Computed values

bilayer of GaSe-type GaInSe2 (Se-In-Ga-Se from the bottom) on SnSe2 midway between AbC AccA and AbC BaaB stacking, stacking order: bottom → top, anions: uppercase, in-plane lattices: strained to match; HSE06-D3(BJ) on r²SCAN+rVV10 geometries (remark: not checked against measurements; sensitive to the layer spacing, which this method didn't relax); energy relative to AbC AccA stacking: 29.44 meV per unit cell
a bilayer of GaSe-type GaInS2 (S-In-Ga-S from the bottom) on ZrS2 in AbC BaaB stacking, sites lettered from the bottom, anions in capitals, strained to a common lattice; r²SCAN+rVV10 (remark: not checked against measurements); energy relative to AbC AccA stacking: 12.61 meV per unit cell; interlayer spacing d (between the facing atomic planes): 3.115 Å; potential step (top vacuum minus bottom vacuum): 396.7 mV; rigid-layer shear (C) mode frequency: 13.5 cm-1; ω_LBM (rigid layers): 32.0 cm-1; net number of electrons transferred per unit area from the lower layer to the upper layer: 0.73 ×10¹² cm⁻²
a bilayer of GaSe-type GaInS2 (S-Ga-In-S from the bottom) on PtSe2 with its upper layer shifted 1/6 of the cell's long diagonal from AbC CbbC stacking, sites lettered from the bottom, anions in capitals, strained to a common lattice, AbC AccA is at 1/3; r²SCAN+rVV10 (remark: not checked against measurements); energy relative to AbC AccA stacking: 52.15 meV per unit cell; interlayer spacing d (between the facing atomic planes): 3.542 Å; potential step (top vacuum minus bottom vacuum): -331.4 mV
bilayer of GaSe-type Ga2SeTe (Te-Ga-Ga-Se from the bottom) on ZrSe2 in AbC CbbC stacking, stacking order: bottom → top, anions: uppercase, in-plane lattices: strained to match; rev-vdW-DF2 (remark: not checked against measurements; rough, as the gap is nearly or fully closed; sensitive to the choice of valence shells); energy relative to AbC AccA stacking: 85.02 meV per unit cell; interlayer spacing d (between the facing atomic planes): 3.819 Å
bilayer of GaSe-type Ga2SSe (S-Ga-Ga-Se from the bottom) on HfS2 in AbC BaaB stacking, stacking order: bottom → top, anions: uppercase, in-plane lattices: strained to match; HSE06-D3(BJ) on r²SCAN+rVV10 geometries (remark: not checked against measurements; sensitive to the layer spacing, which this method didn't relax); energy relative to AbC AccA stacking: 10.25 meV per unit cell
a bilayer of GaSe-type GaInS2 (S-In-Ga-S from the bottom) on SnS2 in AbC BaaB stacking, sites lettered from the bottom, anions in capitals, strained to a common lattice; HSE06-D3(BJ) on r²SCAN+rVV10 geometries (remark: not checked against measurements; sensitive to the layer spacing, which this method didn't relax); energy relative to AbC AccA stacking: 7.15 meV per unit cell
antiparallel GaSe-type AlS/PtS2 heterobilayer (AlS on top) in AbC/BaaB stacking, stacking order: bottom → top, anions: uppercase, in-plane lattices: strained to match; r²SCAN+rVV10 (remark: not checked against measurements); energy relative to AbC AccA stacking: 1.38 meV per unit cell; interlayer spacing d (between the facing atomic planes): 3.149 Å; potential step (top vacuum minus bottom vacuum): 141.3 mV; rigid-layer shear (C) mode frequency: 18.5 cm-1; ω_LBM (rigid layers): 33.9 cm-1; net number of electrons transferred per unit area from the lower layer to the upper layer: -3.59 ×10¹² cm⁻²
bilayer of GaSe-type Ga2SeTe (Se-Ga-Ga-Te from the bottom) on SnSe2 midway between AbC AccA and AbC BaaB stacking, stacking order: bottom → top, anions: uppercase, in-plane lattices: strained to match; r²SCAN+rVV10 (remark: not checked against measurements); energy relative to AbC AccA stacking: 17.53 meV per unit cell; interlayer spacing d (between the facing atomic planes): 3.321 Å; potential step (top vacuum minus bottom vacuum): 403.6 mV
antiparallel GaSe-type AlSe/SnS2 heterobilayer (AlSe on top) in AbC/BaaB stacking, stacking order: bottom → top, anions: uppercase, in-plane lattices: strained to match; HSE06-D3(BJ) on r²SCAN+rVV10 geometries (remark: not checked against measurements; sensitive to the layer spacing, which this method didn't relax); energy relative to AbC AccA stacking: 6.20 meV per unit cell
antiparallel bilayer of GaSe-type InS on ZrSe2 midway between AbC AccA and AbC BaaB stacking, stacking order: bottom → top, anions: uppercase, in-plane lattices: strained to match; rev-vdW-DF2 (remark: not checked against measurements; sensitive to the choice of valence shells); energy relative to AbC AccA stacking: 21.37 meV per unit cell; interlayer spacing d (between the facing atomic planes): 3.119 Å